crystal & space group & theory & result & experimental value \\
\hline
cubic GeNi4O8Si & F-43m, cubic & DFT-PBEsol & mass per unit volume 5.764 g/cc; nearest-neighbor distance averaged over all atoms 1.812 Å; cell length a 8.113 Å; mean separation ⟨d⟩ between germanium and its 4 closest neighbors 1.791 Å; mean separation ⟨d⟩ between silicon and its 4 closest neighbors 1.668 Å & - \\
tetragonal CdO2Zn & P4/mmm, tetragonal & DFT-PBEsol & mass per unit volume 7.505 g/cc; nearest-neighbor distance averaged over all atoms 2.259 Å; mean separation ⟨d⟩ between cadmium and its 6 closest neighbors 2.264 Å; mean separation ⟨d⟩ between zinc and its 6 closest neighbors 2.264 Å & - \\
FeNi & Pm-3m & DFT-PBEsol & mass per unit volume 8.619 g/cc; nearest-neighbor distance averaged over all atoms 2.429 Å; mean separation ⟨d⟩ between iron and its 8 closest neighbors 2.429 Å; mean separation ⟨d⟩ between nickel and its 8 closest neighbors 2.429 Å & FeNi (tetrataenite, P4/mmm): density 8.28 g/cm³ \\
PtPdNi2Si2Ge2 & Pm & DFT-PBEsol & mass per unit volume 9.240 g/cc; nearest-neighbor distance averaged over all atoms 2.346 Å; cell length a 5.418 Å; unit cell dimension b 3.480 Å; lattice parameter c 5.913 Å; ∠(a, c) of the conventional cell 90.12 ° & - \\
monoclinic HfO16Si6Ti & C2, monoclinic & DFT-PBEsol & mass per unit volume 2.557 g/cc; nearest-neighbor distance averaged over all atoms 1.640 Å; cell length a 16.73 Å; unit cell dimension b 7.538 Å; lattice parameter c 7.490 Å; ∠(a, c) of the conventional cell 116.5 ° & - \\
trigonal Ru3Sc2Ti & P-3m1, trigonal & DFT-PBEsol & mass per unit volume 8.010 g/cc; nearest-neighbor distance averaged over all atoms 2.670 Å; cell length a 4.410 Å; lattice parameter c 5.428 Å; mean separation ⟨d⟩ between scandium and its 8 closest neighbors 2.712 Å; mean separation ⟨d⟩ between titanium and its 8 closest neighbors 2.692 Å & - \\
KNa3In4Te8 & P422 & DFT-r2SCAN & mass per unit volume 5.048 g/cc; nearest-neighbor distance averaged over all atoms 3.019 Å; cell length a 8.466 Å; lattice parameter c 7.290 Å; mean separation ⟨d⟩ between potassium and its 10 closest neighbors 3.641 Å; mean separation ⟨d⟩ between sodium and its 10 closest neighbors 3.599 Å & - \\
monoclinic BeCd2 & C2/c, monoclinic & DFT-PBEsol & mass per unit volume 7.703 g/cc; nearest-neighbor distance averaged over all atoms 2.553 Å; cell length a 7.635 Å; unit cell dimension b 6.390 Å; lattice parameter c 5.152 Å; ∠(a, c) of the conventional cell 126.7 ° & - \\
cubic Al4As3P & P-43m, cubic & DFT-PBEsol & mass per unit volume 3.398 g/cc; nearest-neighbor distance averaged over all atoms 2.414 Å; cell length a 5.622 Å; mean separation ⟨d⟩ between arsenic and its 4 closest neighbors 2.449 Å; mean separation ⟨d⟩ between phosphorus and its 4 closest neighbors 2.393 Å & - \\
monoclinic CdMg5SeTe5 & Cm, monoclinic & DFT-PBEsol & mass per unit volume 4.075 g/cc; nearest-neighbor distance averaged over all atoms 2.721 Å; cell length a 23.42 Å; unit cell dimension b 4.516 Å; lattice parameter c 7.326 Å; ∠(a, c) of the conventional cell 90.03 ° & - \\
monoclinic SSb4Se2Te3 & C2/m, monoclinic & DFT-PBEsol & mass per unit volume 6.216 g/cc; nearest-neighbor distance averaged over all atoms 2.874 Å; cell length a 19.37 Å; unit cell dimension b 4.124 Å; lattice parameter c 7.141 Å; ∠(a, c) of the conventional cell 96.94 ° & - \\
cubic C4Nb3Ta & Pm-3m, cubic & DFT-r2SCAN & mass per unit volume 9.399 g/cc; nearest-neighbor distance averaged over all atoms 2.238 Å; cell length a 4.476 Å; mean separation ⟨d⟩ between tantalum and its 6 closest neighbors 2.238 Å; mean separation ⟨d⟩ between niobium and its 6 closest neighbors 2.238 Å & - \\
Cs3Sr2PbCl9 & P-3m1 & DFT-r2SCAN & mass per unit volume 3.330 g/cc; nearest-neighbor distance averaged over all atoms 3.064 Å; cell length a 8.026 Å; lattice parameter c 9.833 Å; mean separation ⟨d⟩ between lead and its 6 closest neighbors 2.847 Å; mean separation ⟨d⟩ between strontium and its 6 closest neighbors 2.834 Å & - \\
orthorhombic As3Ga2In2P & Fmm2, orthorhombic & DFT-PBEsol & mass per unit volume 5.264 g/cc; nearest-neighbor distance averaged over all atoms 2.460 Å; cell length a 8.195 Å; unit cell dimension b 8.222 Å; lattice parameter c 11.70 Å; mean separation ⟨d⟩ between phosphorus and its 4 closest neighbors 2.465 Å & - \\
Sn2SeO3 & R-3m & DFT-r2SCAN & mass per unit volume 5.895 g/cc; nearest-neighbor distance averaged over all atoms 2.203 Å; cell length a 6.855 Å; lattice parameter c 15.13 Å; mean separation ⟨d⟩ between selenium and its 3 closest neighbors 2.653 Å & - \\
Al6P3Sb2As & Pm & DFT-r2SCAN & mass per unit volume 3.360 g/cc; nearest-neighbor distance averaged over all atoms 2.431 Å; cell length a 7.033 Å; unit cell dimension b 4.055 Å; lattice parameter c 9.932 Å; ∠(a, c) of the conventional cell 90.02 ° & - \\
monoclinic AlAsIn4P4 & Cm, monoclinic & DFT-r2SCAN & mass per unit volume 4.541 g/cc; nearest-neighbor distance averaged over all atoms 2.490 Å; cell length a 13.74 Å; unit cell dimension b 4.134 Å; lattice parameter c 10.13 Å; ∠(a, c) of the conventional cell 119.5 ° & - \\
InAl3Ga2N6 & Pm & DFT-PBE & mass per unit volume 4.904 g/cc; nearest-neighbor distance averaged over all atoms 1.934 Å; cell length a 5.581 Å; unit cell dimension b 3.220 Å; lattice parameter c 7.900 Å; ∠(a, c) of the conventional cell 90.12 ° & - \\
YSc4AlInN7 & Cm & DFT-PBEsol & mass per unit volume 5.261 g/cc; nearest-neighbor distance averaged over all atoms 2.183 Å; cell length a 13.90 Å; unit cell dimension b 3.203 Å; lattice parameter c 7.757 Å; ∠(a, c) of the conventional cell 111.6 ° & - \\
orthorhombic N2STi2 & Cmc21, orthorhombic & DFT-PBE & mass per unit volume 2.793 g/cc; nearest-neighbor distance averaged over all atoms 1.985 Å; cell length a 11.48 Å; unit cell dimension b 5.996 Å; lattice parameter c 5.385 Å; mean separation ⟨d⟩ between sulfur and its 2 closest neighbors 2.293 Å & - \\
La2Ni4SiGe3 & Amm2 & DFT-PBEsol & mass per unit volume 7.576 g/cc; nearest-neighbor distance averaged over all atoms 2.491 Å; cell length a 5.871 Å; unit cell dimension b 5.837 Å; lattice parameter c 9.704 Å; mean separation ⟨d⟩ between germanium and its 5 closest neighbors 2.426 Å & - \\
trigonal Co3FeNi3Pd5 & P31m, trigonal & DFT-PBE & mass per unit volume 9.963 g/cc; nearest-neighbor distance averaged over all atoms 2.579 Å; cell length a 4.630 Å; lattice parameter c 8.448 Å; mean separation ⟨d⟩ between iron and its 12 closest neighbors 2.616 Å; mean separation ⟨d⟩ between palladium and its 12 closest neighbors 2.650 Å & - \\
Cd2Zn8Te3S3Se4 & Pm & DFT (LDA) & mass per unit volume 5.504 g/cc; nearest-neighbor distance averaged over all atoms 2.411 Å; cell length a 6.948 Å; unit cell dimension b 4.038 Å; lattice parameter c 16.75 Å; ∠(a, c) of the conventional cell 97.94 ° & - \\
orthorhombic SeTeZn2 & Pmc21, orthorhombic & DFT-PBEsol & mass per unit volume 5.581 g/cc; nearest-neighbor distance averaged over all atoms 2.493 Å; cell length a 4.137 Å; unit cell dimension b 7.145 Å; lattice parameter c 6.791 Å; mean separation ⟨d⟩ between tellurium and its 4 closest neighbors 2.613 Å & - \\